DFT results

clean (1̄11) surface of monoclinic HfO₂, one impact of a neutral 25 eV He atom, incident along the normal, aimed at a point 0.1 Å from the highest Hf atom, on a line that passes 1.69 Å from O at the top and 0.10 Å from Hf 0.9 Å below the top, slab at 0 K, depths below the host's highest atom, negative above it by r2SCAN molecular dynamics (remark: one trajectory, not a mean) → Ek(slab) after 0.4 fs 0.00 eV, Ek(slab) after 2.2 fs 0.00 eV, Ek(slab) after 4.1 fs 0.00 eV, Ek(slab) after 6 fs 0.00 eV, Ek(slab) after 8.9 fs 0.59 eV, Ek(slab) after 11.4 fs 2.02 eV
amorphous InGaZnO4 with 6.9 OH per nm², reaction O-H* + Ti(NMe2)4 → O-Ti(NMe2)3* + HNMe2 (first ligand exchange), 1.16 nm² cell by r2SCAN+rVV10 (remark: one patch of a glass that a learned potential made; other bonds change too) → ΔZPE of the activation barrier, relative to the path's initial state -0.04 eV, ΔE_ZPE of the TS with respect to the separated reactants -0.06 eV, ZPE(separated products) − ZPE(separated reactants) 0.01 eV
beta-Si3N4 (P63/m), B on Si's site next to interstitial H, charge 0, atom: B with 3 N at 1.47 to 1.52 Å, part of the defect by r2SCAN → ground-state Bader charge of B 2.23 e
γ-zinc chloride by r2SCAN+rVV10//rev-vdW-DF2 (remark: not checked against measurements; has imaginary modes) → harmonic formation enthalpy at 298 K relative to solid Zn and gaseous Cl₂ at 1 bar -1.412 eV/atom
gas-phase dissociative ionization e⁻ + GeH2(OMe) → GeH(OMe)⁺ + H + 2 e⁻ by ωB97M-V//ωB97X-D3(BJ) (remark: not checked against measurements) → thermochemical threshold at 0 K 10.47 eV
reaction Ru(C2H5)Cp(CO)2* → Ru(C2H5)Cp(CO)* + CO* on Ru(0001) precovered with 1.9 (Cp) per nm², simulation cell of 1.59 nm² in the surface plane by rev-vdW-DF2 (remark: this method missed its lab check on clean surfaces' barriers) → activation barrier relative to the adsorbed reactant 0.13 eV, apparent activation energy relative to the gas-phase reactant -2.68 eV, transition-state energy relative to that on the clean surface, both referenced to the gas phase 0.01 eV
reaction AlH2(acac)* → AlH(acac)* + H* on Al/Sc-terminated Al3Sc(111), acac: acetylacetonate by harmonic transition-state theory on r2SCAN+rVV10//rev-vdW-DF2 (remark: the same calculation in rev-vdW-DF2 missed its lab check on barriers) → log10(k1/s⁻¹), forward step, T = 200 °C 11.0, log10(k1/s⁻¹), forward step, T = 300 °C 11.4, log10(k1/s⁻¹), forward step, T = 400 °C 11.6, log10 of the reverse rate coefficient in s⁻¹ per surface site at 300 °C, for unit coverages of the reacting species 7.1, log10 of the probability of reaction per surface impingement from the gas at 300 °C 0.0
gas-phase reaction TiCpH3 → TiCpH2 + H by PBE0-D3(BJ) (remark: not checked against measurements) → BDE_298 224.2 kJ mol⁻¹, ΔrS(298 K, 1 bar) 140 J/(mol K)